DFT results

the reaction CH3NH* → CH3* + NH* on Ni/Si-terminated NiSi(010) (axes b < a < c) / RPBE//rev-vdW-DF2 / forward barrier Ea,fwd, referenced to the adsorbed reactant 1.92 eV
the reaction SiN(CH3)2* → N(CH3)2* + Si* on Si-terminated CoSi2(111) / RPBE//rev-vdW-DF2 (remark: the saddle has no imaginary mode on a rigid slab) / forward barrier Ea,fwd, referenced to the adsorbed reactant 0.74 eV
decomposition of surface-bound Rh(CH2CHCH2)3 to surface-bound Rh(CH2CHCH2)2(CH2CHCH) and H on Rh(111) with 3.8 coadsorbed NH per nm², supercell area of 1.57 nm² / optB88-vdW//rev-vdW-DF2 (remark: the same calculation in rev-vdW-DF2 missed its lab check on clean surfaces' barriers) / forward barrier Ea,fwd, referenced to the adsorbed reactant 1.01 eV
loss of one F atom from adsorbed SiH2F2 to the surface, forming SiH2F* and F*, on Si-terminated NiSi2(111) / rev-vdW-DF2 (remark: this method missed its lab check) / forward barrier Ea,fwd, referenced to the adsorbed reactant 0.92 eV / Ea,app (from the gas-phase reactant) 0.71 eV